reconstructed bare monoclinic HfO2(001) with 0.9 nm⁻² of O sites then each taken by 2 Cl, recoil ejection of Cl from the surface, kick along the outward normal to the Cl atom, which has 1 Cl-Hf bond to the surface and is outermost, 1.06 nm² cell at 0 K, one trajectory after a recoil of 6.837 eV by r2SCAN molecular dynamics (remark: the fragment may still share charge with the slab where its flight was stopped) -> kinetic energy of the Cl along the normal (at 82.98 fs) 1.65 eV